Within rev-vdW-DF2, an adsorbed 6-atom Rh cluster on hydroxylated monoclinic-phase HfO2(-111) carrying 2.3 terminal and 2.3 bridging OH per nm² (best structure from the search, no reaction with the substrate) (remark: the same calculation in r2SCAN+rVV10 missed its lab check; rests on an intact structure that is metastable against reacting with the surface) is found to have an energy to split into adsorbed clusters of 4 and 2 atoms of 2.54 eV and an energy to split into adsorbed clusters of 3 and 3 atoms of 3.89 eV.
Within r2SCAN meta-GGA, Al on La's site next to Y on La's site in hexagonal La2O3 (P-3m1) (charge 0, C1 but nearly Cs symmetry, local vibrational mode: the 2nd highest of 4, mostly of atoms other than the defect's Al) (remark: its lab check passed, but had no case like this) is found to have an isotope shift of the harmonic wavenumber (¹⁸O in place of ¹⁶O at an O 1.80 Å from the defect's Al) of -20.6 cm-1.
diffusion of the pair of substitutional Sn and a vacancy on Ni sites along the Σ3 (111)[1-10] symmetric tilt grain boundary in CsCl-type NiAl was studied in RPBE (remark: not checked against measurements), where its segregation energy from the same defect in bulk NiAl (negative if bound) equals -1.94 eV.
Within rev-vdW-DF2, H atom adsorbed on Ru(0001) precovered with 1.9 methylcyclopentadienyl (MeCp) groups per nm² (in-plane cell area 1.59 nm²) (remark: this method missed its lab check on clean surfaces; the clean surface's cell may differ in width) is found to have a change in adsorption energy from the clean surface (positive if weaker) of -0.05 eV.
The reaction Si-H + HBr → Si-Br + H2 of one molecule with one Si-H bond in Si46N32C26H28 model of a-SiCN:H at 21 at% H (at one 1.5 Å bond picked as typical, with the attacked Si bonded to H at 1.50, C at 1.82, C at 1.84 and C at 1.88 Å, and the leaving H to 1 Si, in the product) was studied in r²SCAN+rVV10 (remark: the glass is a bond-switching model), where its distance from the attacked Si to the molecule's Br equals 2.29 Å.
interstitial Pd in amorphous Si3N4 (E_F = E_g/2 above the VBM) was studied in PBEsol on r²SCAN geometries (remark: not checked against measurements; a learned potential made the glass; the guest binds to a flaw of the glass in some cells), where its most stable charge state equals 0.00 e.
Within LAK with a full core hole on r²SCAN geometries, an O atom (neighbours Zn at 1.93 Å (which has 4 O), Zn at 2.07 Å (3 O), In at 2.16 Å (6 O), In at 2.41 Å (6 O); 3.54 Å from the defect) at an O vacancy (charge 0; the missing O was bonded to 1 In and 2 Zn; nearest metals Zn at 1.7 Å, In at 1.8 Å, Zn at 2.4 Å, In at 3.5 Å and In at 3.5 Å) in amorphous In-Zn mixed oxide with a molar In-to-Zn ratio of 2:1 (broadening of 1 eV, energy axis shifted so the ZnO peak matches experiment) (remark: such values missed their lab check; a learned potential made the glass; includes a lasting rearrangement of the glass) is found to have a peak energy of the O K-edge absorption (5th of 5 peaks) of 544.2 eV.
Within r²SCAN+rVV10 on r²SCAN geometries, cleavage fracture on (100) planes in cubic TeZn (F-43m) (interlayer spacing 1.53 Å at the cut, Zn termination on one face and Te on the other) (remark: not checked against measurements; may depend on the slab's thickness) is found to have a rigid work of separation (both faces together, unrelaxed) of 2.98 J/m².
Al(CH3)2Cl* → Al(CH3)2* + Cl* on Ir-precovered Al/Ir-terminated IrAl(110) (15.6 Ir/nm²) (in-plane cell area 1.02 nm²) was studied in rev-vdW-DF2 (remark: the barrier may be far too high, as the path may not begin at the reactant's lowest pose), where its Al-Cl distance in the transition state (breaking bond) equals 2.44 Å, its magnitude of the transition state's imaginary frequency (rigid slab) equals 24 cm-1, its net Bader charge on the adsorbate in the transition state equals 0.70 e and its zero-point correction to the forward barrier equals 0.01 eV.
a Mg_Ni substitutional defect at the Σ5 (310)[001] symmetric tilt GB in NiSi2 (fluorite) (solute swapped for a Ni atom 0.2 Å from the plane of the boundary, one per 0.92 nm² of boundary area) was studied in r2SCAN meta-GGA (remark: not checked against measurements), where its segregation energy from a substitutional site in bulk NiSi2 (negative if bound) equals -3.05 eV.
Within r2SCAN meta-GGA, an In atom (with a share of the trapped electrons; neighbours O at 2.07, 2.18, 2.34 and 2.47 Å; nearest metal Ga at 2.64 Å; 1.81 Å from the defect) at an O vacancy (charge 0; the missing O was bonded to 1 In, 1 Ga and 1 Zn; nearest metals Ga at 1.5 Å, In at 1.8 Å, Zn at 2.5 Å, Ga at 3.3 Å and Ga at 3.5 Å) in amorphous In-Ga-Zn oxide (In:Ga:Zn = 1:4:1) (remark: a learned potential made the glass) is found to have a gain of s electrons in the atom's sphere (relative to the same atom without the defect) of 0.14.
Within r²SCAN+rVV10 with HSE06 band edges, an Er_{Al} center in tetragonal AlGaSb2 (P-4m2) (alloy with ordered site occupancies) is found to have an only stable charge of 0.00 e.
Within r²SCAN+rVV10, the reaction La-O + H2 → La-H + H-O of one molecule with one La-O bond in La2Si2O7 with an amorphous structure (at one 2.43 Å bond picked as typical, with the attacked La bonded to 8 O, and the leaving O to 1 Si and 2 La at angles of 108° and 157° to the bond, before the molecule comes) (remark: a learned potential made the glass) is found to have a Bader charge of the attacked La of 2.26 e and a Bader charge of the leaving O of -1.55 e.
Within RPBE//r²SCAN+rVV10, the reaction HCl(g) → HCl(surface, split or whole) on initially bare bixbyite Y2O3(111), after adsorbing 6.2 HCl per nm² (1.94 nm² cell) (remark: not checked against measurements; a rebuilt layer, which a real surface needn't reach) is found to have a mean reaction energy (from 4.6 per nm² up to this coverage) of -0.38 eV.
Within r2SCAN meta-GGA, Si on Sb's site next to a vacancy of Sb in zinc-blende GaSb (F-43m) (charge +2, atom: Si with 4 Ga at 2.39 to 2.46 Å, part of the defect) is found to have a Bader charge of Si (ground state) of -0.10 e.
Within HSE06 on r²SCAN geometries, interstitial B atom at the Si-type core of the Frank partial of vacancy character in hexagonal CSi (P63mc) (4H, 1/4[0001] Burgers vector, ⟨11-20⟩ line, (0001) fault, lowest core configuration found, one defect per 12.3 Å of dislocation line) (remark: the same calculation in r2SCAN missed its lab check in Si; the clean core has a lower form, which was corrected for) is found to have a binding energy to the dislocation (positive if they attract, charge +1) of 3.89 eV and a binding energy to the dislocation (positive if they attract, charge +2) of 3.10 eV.